Calculated properties

HfN/HfO2 (1.8 nm)/SiO2 (0.5 nm) with 1 C and 2 N in the oxygen plane was studied in PBE, where its Vth equals -0.0237 V, its log10 of the gate leakage J_leak equals -1.35 A/cm², its areal carrier density in the channel equals 13.9 10¹²/cm², its EWF equals 4.17 eV and its ideal work of separation equals 7.98 J m⁻².
Within drift-diffusion with the PBEsol barrier (HSE06 oxide band edges), the TaC/1.2 nm HfO2/0.4 nm SiO2 gate stack (cap plane: 1 Ta, O plane: 3 C) is found to have a Vth of 0.250 V and an areal carrier density in the channel of 10.7 10¹²/cm².